## InGaP2 (100) [zincblende (110)]/AgCoO2 (10-10) stack
r2SCAN+rVV10 results
work of separation: 1.10 J/m²
shortest distance across: 1.93 Å
interface dipole: 0.0601 eV

## W2B (001)/LaCu2 (10-11) stack
r2SCAN+rVV10 results
work of separation: 3.35 J/m²
shortest distance across: 2.52 Å
contact potential: 2.00 eV

## R-3m Ti5Al2C3(0001) on P63/mmc C(0001)
r2SCAN+rVV10 results
work of separation: 2.34 J/m²
shortest distance across: 2.21 Å
contact potential: 0.476 eV

## PdHg (101)/Ti (0001) stack, lattice match 2
r2SCAN+rVV10 results
work of separation: 3.70 J/m²
shortest distance across: 2.63 Å
contact potential: 0.0239 eV

## NiS (10-11)/HfS3 (001) stack
r2SCAN+rVV10 results
remark: this method failed a lab check: work of separation
work of separation: 0.127 J/m²

## RbTmS2 (10-14)/tetragonal BaTiO3 (210) stack
r2SCAN+rVV10 results
work of separation: 1.50 J/m²
shortest distance across: 2.21 Å
interface dipole: -0.0519 eV

## triclinic HfZrO4 (110) [baddeleyite (110)]/SrSe (100) stack
r2SCAN+rVV10 results
work of separation: 0.748 J/m²
shortest distance across: 2.52 Å
interface dipole: -0.263 eV

## Sr (10-11)/InGaP2 (112) [zincblende (110)] stack
r2SCAN+rVV10 results
remark: this method failed a lab check: work of separation
work of separation: 1.59 J/m²